Task: estimate the LDA result for an antiparallel SnS₂ bilayer at the midpoint of the sliding path from AbC AcB to AbC BaC (stacking listed bottom to top, anions in uppercase, under an out-of-plane electric field D/ε0, positive pointing up, fixed atomic positions) (remark: not checked against measurements).
Answer: energy relative to AbC AcB stacking in an applied field of -2 V/nm 21.76 meV per unit cell, energy relative to AbC AcB stacking in an applied field of -1 V/nm 21.95 meV per unit cell, energy relative to AbC AcB stacking in an applied field of -0.4 V/nm 22.05 meV per unit cell, energy relative to AbC AcB stacking in an applied field of 0 V/nm 22.12 meV per unit cell, energy relative to AbC AcB stacking in an applied field of 0.4 V/nm 22.19 meV per unit cell and energy relative to AbC AcB stacking in an applied field of 1 V/nm 22.28 meV per unit cell

Task: estimate the LDA result for an antiparallel PtS₂ bilayer at the midpoint of the sliding path from AbC AcB to AbC BaC (stacking listed bottom to top, anions in uppercase, under an out-of-plane electric field D/ε0, positive pointing up, fixed atomic positions) (remark: not checked against measurements).
Answer: energy relative to AbC AcB stacking in an applied field of -2 V/nm 28.30 meV per unit cell, energy relative to AbC AcB stacking in an applied field of -1 V/nm 29.20 meV per unit cell, energy relative to AbC AcB stacking in an applied field of -0.4 V/nm 29.72 meV per unit cell, energy relative to AbC AcB stacking in an applied field of 0 V/nm 30.05 meV per unit cell, energy relative to AbC AcB stacking in an applied field of 0.4 V/nm 30.38 meV per unit cell and energy relative to AbC AcB stacking in an applied field of 1 V/nm 30.86 meV per unit cell